Computed values

[r²SCAN+rVV10] Bi3GaSe6 (Pnma): ΔEf = -0.5 eV atom⁻¹
[r2SCAN] GeS5Sr2Zn (C2/c): ΔEf = -1.4 eV atom⁻¹
[r²SCAN+rVV10] Ag3Ga2P3 (P-4): ΔEf = -0.2 eV atom⁻¹
[r2SCAN] Co3Ta (P63/mmc): ΔEf = -0.1 eV atom⁻¹
[r2SCAN] B2Be2Pt (Pmmn): ΔEf = -0.1 eV atom⁻¹
[HSE06] AgNbO4Sr (Cccm): ΔEf = -2.4 eV atom⁻¹
[r2SCAN] ordered ScZr4.5Ti0.5B12 (P6/mmm): ΔEf = -1.0 eV atom⁻¹
[r²SCAN+U+rVV10] BiNi2TiO6 (R-3): ΔEf = -1.8 eV atom⁻¹
[r2SCAN] Ge2Nb (Cmcm), no spin: ΔEf = -0.2 eV atom⁻¹ [expt.: Ge2Nb (P6222): formation enthalpy = -20.8 kcal/mol (298 K)]
[r2SCAN] HfN3Ta (C2/m): ΔEf = -1.5 eV atom⁻¹
[r²SCAN+rVV10] Au2O3Sb (C2/m): ΔEf = -0.8 eV atom⁻¹
[r²SCAN+rVV10] Mg3P2Se2Sn (Pmn21): ΔEf = -0.8 eV atom⁻¹
[r²SCAN+rVV10] Bi2SnZn (I-42d): ΔEf = 0.1 eV atom⁻¹
[r2SCAN] Mo3Fe3CH2 (Fd-3m): ΔEf = 0.0 eV atom⁻¹
[r2SCAN] Nb3N2 (P-31m): ΔEf = -1.1 eV atom⁻¹
[r²SCAN+U] Ni2O5W (P-1): ΔEf = -1.7 eV atom⁻¹
[r2SCAN] BiCs15O16P4Se4 (P1): ΔEf = -2.0 eV atom⁻¹
[r2SCAN] B2CoNi2 (C2/m): ΔEf = -0.3 eV atom⁻¹
[r²SCAN+rVV10] HfSn2O6 (Pbcn): ΔEf = -2.6 eV atom⁻¹
[r2SCAN] Mg3VO4 (Pm-3m): ΔEf = -2.8 eV atom⁻¹
[r²SCAN+U] Mo2O5V (P-1): ΔEf = -2.1 eV atom⁻¹
[r²SCAN+rVV10] Pd2RuSnTe6 (P2/m): ΔEf = -0.3 eV atom⁻¹
[r2SCAN] Ca4Fe3Mn2O24Y4Zr3 (Cc): ΔEf = -3.1 eV atom⁻¹
[r²SCAN+rVV10] CuO5TeTi (P212121): ΔEf = -1.9 eV atom⁻¹